DFT results

Neutral O_i in ordered Ge0.625Si0.375 (space group P3m1) (48-atom supercell) was studied in DFT-PBEsol, where its largest shift of a host atom equals 0.595 Å.